TaB2 in P-3m1, Cu substituting for Ta, 1 in 18 / PBEsol / electronic density of states near the Fermi level (within about 0.4 eV): 0.285 states/eV per atom
RuIr2Co9 in P-6m2 / PBEsol / electronic density of states near the Fermi level (within about 0.4 eV): 1.154 states/eV per atom / spin polarization P close to the Fermi level: -14.77 % / G_VRH: 131.1 GPa / Hill-averaged Young's modulus: 335.6 GPa / elastic modulus C11: 467.1 GPa / elastic modulus C12: 192.8 GPa
Cu6NbWTe8 in P-4m2, neutral Te-on-Cu antisite (site 2 of 3), 32-atom cell / HSE06 (remark: doubtful: a missing or small moment may come from starting with too little spin, or none) / electronic density of states near the Fermi level (within about 0.4 eV): 0.228 states/eV per atom
cubic Nb2VMo in Fm-3m / PBEsol / electronic density of states near the Fermi level (within about 0.4 eV): 1.219 states/eV per atom
HfTa2Zr3GaBi2 in Amm2 / AM05 / electronic density of states near the Fermi level (within about 0.4 eV): 0.688 states/eV per atom
Nb2Ru4LiIn in P4/mmm / revTPSS / electronic density of states near the Fermi level (within about 0.4 eV): 0.789 states/eV per atom
hexagonal ScSe (scandium monoselenide) in P63/mmc / HSE06 / electronic density of states near the Fermi level (within about 0.4 eV): 0.379 states/eV per atom
orthorhombic ScNbAs in Fmmm / r2SCAN-L / electronic density of states near the Fermi level (within about 0.4 eV): 0.676 states/eV per atom
orthorhombic TiNbGaAl in Pmmm, Mn replacing Ti, 1 in every 8 substituted / PBEsol / electronic density of states near the Fermi level (within about 0.4 eV): 0.589 states/eV per atom / spin polarization P close to the Fermi level: 4.15 % / M_tot per cell: 2.305 μ_B / highest spin magnetic moment among all atomic sites: 2.736 μ_B
monoclinic SrAl12 in C2/m, Ga replacing Al (site 3 of 3), 1 in every 24 substituted / PBEsol / electronic density of states near the Fermi level (within about 0.4 eV): 0.419 states/eV per atom
Cs2TlMnCl6 in Fm-3m / PBEsol / electronic density of states near the Fermi level (within about 0.4 eV): 0.176 states/eV per atom / spin polarization P close to the Fermi level: 99.94 % / highest spin magnetic moment among all atomic sites: 3.738 μ_B
MnP-type PdSi in Pnma / r2SCAN+SOC / electronic density of states near the Fermi level (within about 0.4 eV): 0.265 states/eV per atom
triclinic BiTeSe4 in P-1, Sn replacing Bi, 1 in every 6 substituted / LDA / electronic density of states near the Fermi level (within about 0.4 eV): 0.500 states/eV per atom
Ir3Si in I4/mcm / HISS / electronic density of states near the Fermi level (within about 0.4 eV): 0.339 states/eV per atom
tetragonal ZrPd5Zn4 in P4/mmm, Hg replacing Zn (site 2 of 2), 1 in every 16 substituted / r2SCAN / electronic density of states near the Fermi level (within about 0.4 eV): 0.419 states/eV per atom
trigonal Ti4Mo4C3N5 in P3m1, W replacing Mo (site 2 of 4), with 8.33% tungsten / r2SCAN / electronic density of states near the Fermi level (within about 0.4 eV): 0.489 states/eV per atom